Compound & Symmetry & Theory & Result \\
\hline
PrRu4B4 & I4_1/acd, No. 142 & DFT (r2SCAN) & mean Bader charge (Pr) 1.63 e; mean Bader charge (Ru) -0.15 e; mean Bader charge (B) -0.26 e \\
orthorhombic Er$_2$FeC$_4$ & Ibam & DFT (r2SCAN) & states at the Fermi level 0.025 per eV per atom \\
NdRu4Sb12 & Im-3 & DFT (r2SCAN) & electrons per atom (filled shells, Sb 5p) 3.2; band centre from the Fermi level (filled shells, Sb 5p) -2.81 eV \\
triclinic C$_{16}$H$_{15}$N$_3$O$_4$ & P$\bar{1}$ & r2SCAN+rVV10 & electron density of states mass 6.8 m_e; effective density of conduction states at 300 K 4.5e+20 per cm³; distance to the next conduction band 0.02 eV; hole mass 16 m_e; hole density of states mass 11 m_e; effective density of valence states at 300 K 9.6e+20 per cm³ \\
C22H14Br2F4N6O2Zn & C2 & r2SCAN+rVV10 shifted to the HSE06 gap & onset of direct absorption at 1 per μm 3.35 eV; computed onset above band gap 0.03 eV; onset of direct absorption at 10 per μm 3.51 eV; direct absorption at 589 nm 0.00 per μm; efficiency of an ideal solar cell 0.5 μm thick by direct absorption 1.9 % \\
rhombohedral Rb$_2$CeTe$_3$O$_{12}$ & R$\bar{3}$m & DFT (r2SCAN) & field gradient Vzz (Te) -19.2 ×10²¹ V/m²; field gradient's asymmetry (Te) 0.29 \\
α-eucryptite (LiAlSiO$_4$) & R3 & DFT (r2SCAN) & elastic constant (C11) 163 GPa; elastic constant (C12) 76.5 GPa; elastic constant (C13) 47.6 GPa; elastic constant (C33) 221 GPa; elastic constant (C44) 46.2 GPa; elastic constant (C14) 0.3 GPa \\
Co2NiSb6 & P-31m & DFT (r2SCAN) & colour CIELAB (L*) 83; colour CIELAB (a*) 1; colour CIELAB (b*) -1; colour CIELAB (C*) 1 \\
orthorhombic KNa$_2$PtO$_2$ & Pnnm & r2SCAN shifted to the HSE06 gap & refractive index at 589 nm (along a) 2.01; refractive index at 589 nm (along b) 2.27; refractive index at 589 nm (along c) 1.93 \\
trigonal SiPF & P3m1 & r2SCAN+rVV10 & formation energy -1.44 eV/atom \\
tetragonal ThIr$_2$Si$_2$ & P4/nmm & DFT (r2SCAN) & mean Bader charge (Th) 1.95 e; mean Bader charge (Ir) -1.81 e; mean Bader charge (Si) 0.84 e \\
triclinic C$_{15}$H$_{16}$ClNO$_2$S & P$\bar{1}$ & r2SCAN+rVV10 & electron mass (at 28° from [10−1]) 2.5 m_e; electron mass (at 18° from [111]) 3.8 m_e; electron mass (at 8° from b) 6.3 m_e \\
Fe3Ga2Si3 & P-1 & DFT (r2SCAN) & bulk modulus 155 GPa \\
orthorhombic Na$_2$AlCrF$_8$ & Cmmm & r2SCAN+U & volume 12.1 Å³/atom \\
Ba3GaAs & C2/m & r2SCAN+rVV10 & computed band gap 0.00 eV \\
Sr2MnAlS5 & P1, No. 1 & DFT (r2SCAN) & electron mass (at 6° from b) 1.0 m_e; electron mass (at 9° from c) 7.0 m_e \\